Q: What does r²SCAN give for hexagonal Sr3PtGa3Ge2 [P-62m]?
A: The resistivity–mean free path product along the worst axis is 48.0 ×10⁻¹⁶ Ω m².

Q: What does r²SCAN give for SrAg2Al2 [I4/mmm]?
A: The resistivity–mean free path product along the worst axis is 17.6 ×10⁻¹⁶ Ω m².

Q: What does r²SCAN give for monoclinic Pa2Pu3ZrN6 [C2/m]?
A: The resistivity–mean free path product along the worst axis is 34.7 ×10⁻¹⁶ Ω m² and the current spin polarization is -79 %.

Q: What does r²SCAN give for tetragonal TiPd9Zn2 [P4/mmm]?
A: The resistivity–mean free path product along the worst axis is 17.7 ×10⁻¹⁶ Ω m².

Q: What does r²SCAN give for BaPdIn2Ge [I4mm]?
A: The resistivity–mean free path product along the worst axis is 19.9 ×10⁻¹⁶ Ω m².

Q: What does r²SCAN give for hexagonal Mg2Pd6Te [P-62m]?
A: The resistivity–mean free path product along the worst axis is 23.7 ×10⁻¹⁶ Ω m².

Q: What does r²SCAN give for Sc4Co3Ag [P4/mmm]?
A: The resistivity–mean free path product along the worst axis is 103 ×10⁻¹⁶ Ω m².

Task: estimate the r²SCAN result for monoclinic Rh4InSb3 [Pm].
Answer: resistivity–mean free path product along the worst axis 61.2 ×10⁻¹⁶ Ω m²